First-principles data

Calculations on Sc on Ga's site next to interstitial N in wurtzite GaN (P63mc) (charge +1, spin 1, about Cs symmetry, nucleus: Sc with 6 N at 2.03 to 2.64 Å, part of the defect, 2.12 Å from the atom with the most spin) with PBEsol on HSE06 geometries (remark: transition-metal guests' couplings missed their lab check) yield an a<sub>iso</sub>(⁴⁵Sc) of 25.2 MHz and a ⁴⁵Sc dipolar hyperfine coupling constant T (A<sub>∥</sub> = a<sub>iso</sub> + 2T) of 3.03 MHz.
Calculations on the Sc<sub>Hf</sub>–Sc<sub>Hf</sub> center in monoclinic hafnium oxide (charge -1, spin 1/2, about C1 symmetry, nucleus: Sc with 7 O at 2.06 to 2.26 Å, part of the defect, 2.14 Å from the atom with the most spin) with DD-PBE0 on HSE06 geometries (remark: transition-metal guests' couplings missed their lab check; this charge is never the stable one) yield an a<sub>iso</sub>(⁴⁵Sc) of -13.8 MHz and a ⁴⁵Sc dipolar hyperfine coupling constant T (A<sub>∥</sub> = a<sub>iso</sub> + 2T) of 0.41 MHz.